DFT results

formula, space group, system, measured, method, remark, result
trigonal Mg7Pd2Ag, #156, -, -, HSE06, doubtful: it includes the strain energy of another functional's geometry, heat of formation -0.34 eV per atom
orthorhombic CuTiZrS4, #74, "neutral V_Ti, 28-atom host supercell", -, WC, -, electronic DOS in a window of about ±0.4 eV centered on the Fermi energy 0.236 states/eV per atom
MnIn, P4/mmm, -, -, r2SCAN, -, net magnetization 1.90 μB per atom
(10-10) hexagonal Nb2Cu3Al surface, #194, 8.5 Å thin film, -, r2SCAN, -, vacuum work function 3.96 eV
(11-20) rhombohedral Mg4SeTe3 surface, #160, 4.5 Å thin film, -, HSEsol, -, electron affinity 2.91 eV
monoclinic CsRbHOCl, #8, -, -, r2SCAN, -, heat of formation -1.72 eV per atom
orthorhombic Al4Se4TeS, #25, -, -, PBEsol, -, electron effective mass m* 0.31 m₀
W3Ag, Pm-3m, -, -, HSE06, -, electronic DOS in a window of about ±0.4 eV centered on the Fermi energy 0.439 states/eV per atom
(11-20) trigonal Zr4CN3 surface, #164, 4.8 Å thin film, -, PBEsol, -, electronic DOS in a window of about ±0.2 eV centered on the Fermi energy 0.700 states/eV per atom
V2IrCoSi2, Pm, "neutral V vacancy (site 4 of 8), 48-atom cell, from the pure elements", -, r2SCAN, -, formation energy E_f 3.03 eV
normal spinel MgAl2O4, -, "Mo_Al, on 1 of 16 sublattice sites", -, BLYP, "doubtful: differences from other cells or methods may come from unequal k-meshes, smearings or other settings", maximum site-projected spin moment 2.335 μ_B
rhombohedral BaCoF6, #166, -, -, MACE-MPA-0 (machine-learned potential), -, elastic stiffness constant C44 19.34 GPa; Hill-averaged Poisson ratio 0.322; polycrystalline longitudinal elastic wave velocity vl 3.869 km/s; shear sound speed (polycrystalline) 1.983 km/s; Debye temperature derived from elastic moduli 266.8 K
(100) tetragonal RbLiWO4 surface, #82, 14.4 Å thin film, -, r2SCAN+D3(BJ), -, ionization potential 7.27 eV
hexagonal Ni3Fe, #194, -, "Ni3Fe (Pm-3m): ordered moment 3 μB (for Fe, ordered alloy, approximate value, neutron scattering)", HSE06, -, electronic DOS in a window of about ±0.4 eV centered on the Fermi energy 0.289 states/eV per atom; near-EF spin polarization -34.74 %; maximum site-projected spin moment 3.442 μ_B
orthorhombic Zr4Fe2As3, #38, -, -, HSE06, doubtful, heat of formation -0.87 eV per atom
tetragonal InGaAs2, #121, "neutral V_As (next to 1 Ga and 3 In), 32-atom host supercell", "Ga0.5In0.5As (alloy): band gap 0.8 eV (polycrystal, 100 K, direct, n = 5e16 to 2.5e18 cm-3, photoconductivity)", HSE06, -, computed widest gap in the density of states around EF 0.306 eV; computed ε(lowest unoccupied) − ε(highest occupied) 0.000 eV
trigonal Co3Ag2, #156, -, -, PBEsol+DMFT, -, largest paramagnetic-state d-shell local moment at long times 1.545 μ_B; max. d-shell μ_inst 1.854 μ_B
cubic V4AlS8, #216, "Br_S (4-fold site), on 1 of 16 sublattice sites", -, HSE06, doubtful: the cell isn't fully relaxed, electronic DOS in a window of about ±0.4 eV centered on the Fermi energy 0.045 states/eV per atom; near-EF spin polarization 47.23 %; net μ_spin per cell 13 μ_B; maximum site-projected spin moment 2.033 μ_B
orthorhombic AlB2P2As, #36, "neutral V_P (next to 2 B), 72-atom host supercell", -, HSE06, -, computed widest gap in the density of states around EF 0.657 eV; computed ε(lowest unoccupied) − ε(highest occupied) 0.657 eV; net μ_spin per cell 1 μ_B; maximum site-projected spin moment 0.310 μ_B
rhombohedral CdAlSbS, #160, -, -, N12, -, electron effective mass m* 0.12 m₀
Ca2MgPt2, Immm, "(100) surface, 8.6 Å film", -, HSE06, -, vacuum work function 3.15 eV
(001) tetragonal ScMnGe surface, #129, 13.4 Å thin film, -, LDA, doubtful: it includes the strain energy of another functional's geometry, γ_surf 1.14 J/m^2
Cu5Zn4In, P4/mmm, -, -, r2SCAN+D3(BJ), -, computed VBM–CBM gap 0.00 eV
(010) monoclinic RbGeF2Cl surface, #11, 15.0 Å thin film, -, r2SCAN, -, ionization potential 6.13 eV
trigonal TaWMo2P4, #156, -, -, PET-OMat-S (machine-learned potential), -, bulk elastic modulus 212 GPa
NpPd2Ge2, I4/mmm, "(100) surface, 4.1 Å film", -, HISS, doubtful: the result may have an error that comes from the set-up or the analysis, maximum site-projected spin moment 3.826 μ_B
tetragonal Y5Zn2Bi, #140, -, -, LDA, -, electronic DOS in a window of about ±0.4 eV centered on the Fermi energy 1.008 states/eV per atom
Sc5InGaN7, R3m, -, -, MACE-MPA-0 (machine-learned potential), -, bulk elastic modulus 190 GPa
(100) monoclinic OsSbTe surface, #14, 12.1 Å thin film, -, LDA, -, electron affinity 4.73 eV
tetragonal Sr4PtAg, #123, "Hg_Ag, on 1 of 4 sublattice sites", -, PBEsol, -, substitution energy E_sub -0.53 eV
monoclinic NiAgCu2Al6, #8, "neutral Ag_Al (site 3 of 6), 30-atom host supercell", -, r2SCAN, -, electronic DOS in a window of about ±0.4 eV centered on the Fermi energy 0.212 states/eV per atom
Sc8As4S3, C2/m, "In substituting for Sc (next to 3 As and 2 S), 6.25% In", -, HSE06, -, electronic DOS in a window of about ±0.4 eV centered on the Fermi energy 0.316 states/eV per atom